Simulation summary

1. polar orthorhombic (Pca21) HfO2 with Mg on 3.12% of the cation sites and compensating vacancies on 1.56% of the O sites, (001) film at -2% biaxial strain, one quasi-random Hf31MgO63 cell, uniform polarization reversal through the tetragonal structure: HSE06 on r2SCAN+rVV10 geometries (remark: not checked against measurements) energy barrier to polarisation reversal, ΔE$_b$ 63.7 meV per formula unit
2. wz-AlN with a cation-site Sc concentration of 33.3%, zero external stress, single Al$_{32}$Sc$_{16}$N$_{48}$ SQS cell, concerted ferroelectric switching via layered hexagonal geometry: r2SCAN+rVV10 (remark: not checked against measurements) energy barrier to polarisation reversal, ΔE$_b$ 81.8 meV per formula unit, energy difference between the reversed and initial states at fixed dopant positions 1.3 meV per formula unit
3. Si-alloyed polar Pca2₁ Hf$_{0.5}$Zr$_{0.5}$O$_2$ with Si on 6.25% of cation sites, (111) film under 0% biaxial strain, one quasirandom Hf$_{15}$Zr$_{15}$Si$_2$O$_{64}$ supercell, lowest of the unconstrained polarization-reversal paths found, 32 f.u. reversed: r2SCAN (remark: not checked against measurements; may be too low) energy barrier to polarisation reversal, ΔE$_b$ 6.4 meV per formula unit
4. wz-AlN with a cation-site La concentration of 8.33%, (0001) film under 0% biaxial strain, one quasirandom Al$_{44}$La$_4$N$_{48}$ supercell, lowest of the unconstrained polarization-reversal paths found, 48 f.u. reversed: r2SCAN (remark: not checked against measurements) energy barrier to polarisation reversal, ΔE$_b$ 53.1 meV per formula unit
5. wurtzite Al0.75Sc0.25N with Zn on 8.33% of the cation sites and O on 8.33% of the anion sites, stress-free, one quasi-random Al32Sc12Zn4N44O4 cell, lowest unconstrained path found for polarization reversal in 48 formula units: r2SCAN+rVV10 (remark: not checked against measurements) energy barrier to polarisation reversal, ΔE$_b$ 82.0 meV per formula unit
6. La-doped polar orthorhombic Hf$_{0.5}$Zr$_{0.5}$O$_2$ (Pca2₁) with La on 6.25% of cation sites and charge-compensating vacancies on 1.56% of O sites, σ = 0, one Hf$_{15}$Zr$_{15}$La$_2$O$_{63}$ SQS supercell, coherent polarization reversal with polar/spacer layer exchange: HSE06 on r2SCAN+rVV10 geometries (remark: not checked against measurements) energy barrier to polarisation reversal, ΔE$_b$ 48.5 meV per formula unit
7. wz-ZnO:Li,In with 8.33% Li and 8.33% In as percentages of all cation sites, fully relaxed, one Zn$_{40}$Li$_4$In$_4$O$_{48}$ SQS, lowest unconstrained polarization switching pathway found for 48 f.u.: LDA (remark: not checked against measurements) energy barrier to polarisation reversal, ΔE$_b$ 53.1 meV per formula unit
8. wz-AlN with a cation-site In concentration of 50%, zero external stress, single Al$_{24}$In$_{24}$N$_{48}$ SQS cell, concerted ferroelectric switching via layered hexagonal geometry: HSE06 on r2SCAN+rVV10 geometries (remark: not checked against measurements) energy barrier to polarisation reversal, ΔE$_b$ 345.1 meV per formula unit
9. polar orthorhombic (Pca21) Hf$_{0.5}$Zr$_{0.5}$O$_2$ with Ga on 6.25% of the cation sites and F on 3.12% of the anion sites, σ = 0, one Hf$_{15}$Zr$_{15}$Ga$_2$O$_{62}$F$_2$ SQS supercell, coherent polarization reversal with polar/spacer layer exchange: PBEsol (remark: not checked against measurements; another path to the same state is lower) energy barrier to polarisation reversal, ΔE$_b$ 86.5 meV per formula unit
10. wurtzite Al0.67Sc0.33N with B on 8.33% of the cation sites, (0001) film at -1% biaxial strain, one quasi-random Al28Sc16B4N48 cell, lowest unconstrained path found for polarization reversal in 48 formula units: PBEsol (remark: not checked against measurements) energy barrier to polarisation reversal, ΔE$_b$ 49.7 meV per formula unit
11. Sc-doped polar orthorhombic Hf$_{0.5}$Zr$_{0.5}$O$_2$ (Pca2₁) with Sc on 6.25% of cation sites and charge-compensating vacancies on 1.56% of O sites, (111) film, -1% biaxial strain, Hf$_{15}$Zr$_{15}$Sc$_2$O$_{63}$ SQS cell, homogeneous polarization switching with polar and spacer layers interchanged: LDA (remark: not checked against measurements) energy barrier to polarisation reversal, ΔE$_b$ 49.8 meV per formula unit, energy difference between the reversed and initial states at fixed dopant positions 17.6 meV per formula unit, P$_s$ along c (ΔP/2) 54.7 μC/cm²
12. wz-Zn$_{0.67}$Mg$_{0.33}$O with Ga and compensating vacancies on 12.5% and 6.25% of the cation lattice sites, respectively, zero external stress, single Zn$_{23}$Mg$_{16}$Ga$_6$O$_{48}$ SQS cell, concerted ferroelectric switching via layered hexagonal geometry: LDA (remark: not checked against measurements) energy barrier to polarisation reversal, ΔE$_b$ 25.4 meV per formula unit, energy difference between the reversed and initial states at fixed dopant positions 15.4 meV per formula unit
13. wz-AlN:Zn,Zr with 8.33% Zn and 8.33% Zr as percentages of all cation sites, zero external stress, single Al$_{40}$Zn$_4$Zr$_4$N$_{48}$ SQS cell, concerted ferroelectric switching via layered hexagonal geometry: LDA (remark: not checked against measurements) energy barrier to polarisation reversal, ΔE$_b$ 155.0 meV per formula unit, energy difference between the reversed and initial states at fixed dopant positions 0.1 meV per formula unit, P$_s$ along c (ΔP/2) 125.6 μC/cm²
14. Mg-doped polar orthorhombic Hf$_{0.5}$Zr$_{0.5}$O$_2$ (Pca2₁) with Mg on 3.12% of cation sites and charge-compensating vacancies on 1.56% of O sites, zero stress, single Zr$_{16}$Hf$_{15}$MgO$_{63}$ SQS, homogeneous polarization switching via Pbcm, O ions crossing the cation planes: r2SCAN+rVV10 (remark: not checked against measurements) energy barrier to polarisation reversal, ΔE$_b$ 143.6 meV per formula unit, energy difference between the reversed and initial states at fixed dopant positions 0.7 meV per formula unit, P$_s$ along c (ΔP/2) 66.3 μC/cm²
15. polar Pca2₁ phase of HfO$_2$ with 6.25 cat.% Y and 6.25 cat.% Ta, zero stress, single Hf$_{28}$Y$_2$Ta$_2$O$_{64}$ SQS, homogeneous polarization switching via Pbcm, O ions crossing the cation planes: LDA (remark: not checked against measurements) energy barrier to polarisation reversal, ΔE$_b$ 159.3 meV per formula unit, energy difference between the reversed and initial states at fixed dopant positions 0.1 meV per formula unit, P$_s$ along c (ΔP/2) 67.4 μC/cm²
16. polar Pca2₁ phase of ZrO$_2$ with 12.5 cat.% Y and compensating vacancies on 3.12% of O sites, the Y filling adjacent cation planes perpendicular to b in turn, unstressed, Zr$_{28}$Y$_4$O$_{62}$ simulation cell, uniform polarization switching through a tetragonal intermediate structure: PBEsol (remark: not checked against measurements; the polar phase is strongly distorted; includes an atom's hop to another site) energy barrier to polarisation reversal, ΔE$_b$ 10.5 meV per formula unit, energy difference between the reversed and initial states at fixed dopant positions 0.0 meV per formula unit
17. Lu-doped polar orthorhombic ZrO$_2$ (Pca2₁) with Lu on 6.25% of cation sites and charge-compensating vacancies on 1.56% of O sites, zero stress, single Zr$_{30}$Lu$_2$O$_{63}$ SQS, homogeneous polarization switching via Pbcm, O ions crossing the cation planes: LDA (remark: not checked against measurements) energy barrier to polarisation reversal, ΔE$_b$ 137.3 meV per formula unit, energy difference between the reversed and initial states at fixed dopant positions 1.8 meV per formula unit, P$_s$ along c (ΔP/2) 66.4 μC/cm²
18. Sc-doped polar orthorhombic ZrO$_2$ (Pca2₁) with Sc on 18.8% of cation sites and charge-compensating vacancies on 4.69% of O sites, zero stress, one Zr$_{26}$Sc$_6$O$_{61}$ SQS supercell, coherent switching path through the t-phase: r2SCAN+rVV10 (remark: not checked against measurements; a more distorted form of the stress-free polar phase is lower) energy barrier to polarisation reversal, ΔE$_b$ 16.8 meV per formula unit, energy difference between the reversed and initial states at fixed dopant positions 12.4 meV per formula unit, P$_s$ along c (ΔP/2) 38.5 μC/cm²
19. wz-GaN with a cation-site B concentration of 16.7%, (0001) film under +2% biaxial strain, one quasirandom Ga$_{40}$B$_8$N$_{48}$ supercell, lowest of the unconstrained polarization-reversal paths found, 48 f.u. reversed: r2SCAN (remark: not checked against measurements) energy barrier to polarisation reversal, ΔE$_b$ 100.9 meV per formula unit
20. Sm-doped polar orthorhombic HfO$_2$ (Pca2₁) with Sm on 6.25% of cation sites and charge-compensating vacancies on 1.56% of O sites, fully relaxed, one Hf$_{30}$Sm$_2$O$_{63}$ SQS, lowest unconstrained polarization switching pathway found for 32 f.u.: r2SCAN (remark: not checked against measurements) energy barrier to polarisation reversal, ΔE$_b$ 53.5 meV per formula unit
21. polar orthorhombic (Pca21) HfO2 with Te on 6.25% of the cation sites, stress-free, one quasi-random Hf30Te2O64 cell, uniform polarization reversal with the polar and spacer layers swapping roles: r2SCAN (remark: not checked against measurements) energy barrier to polarisation reversal, ΔE$_b$ 56.4 meV per formula unit, energy difference between the reversed and initial states at fixed dopant positions 0.0 meV per formula unit, P$_s$ along c (ΔP/2) 47.7 μC/cm²
22. wz-Al$_{0.67}$Sc$_{0.33}$N with a cation-site Lu concentration of 8.33%, zero external stress, single Al$_{28}$Sc$_{16}$Lu$_4$N$_{48}$ SQS cell, concerted ferroelectric switching via layered hexagonal geometry: r2SCAN+rVV10 (remark: not checked against measurements) energy barrier to polarisation reversal, ΔE$_b$ 73.9 meV per formula unit, energy difference between the reversed and initial states at fixed dopant positions 3.3 meV per formula unit, P$_s$ along c (ΔP/2) 101.8 μC/cm²
23. wurtzite AlN with La on 16.7% of the cation sites, (0001) film at +2% biaxial strain, one quasi-random Al40La8N48 cell, lowest unconstrained path found for polarization reversal in 48 formula units: LDA (remark: not checked against measurements) energy barrier to polarisation reversal, ΔE$_b$ 36.4 meV per formula unit
24. wurtzite ZnO with Mg on 50% of the cation sites, (0001) film at +3% biaxial strain, one quasi-random Zn24Mg24O48 cell, lowest unconstrained path found for polarization reversal in 48 formula units: HSE06 on r2SCAN+rVV10 geometries (remark: not checked against measurements; its saddle is one of uniform reversal) energy barrier to polarisation reversal, ΔE$_b$ 56.2 meV per formula unit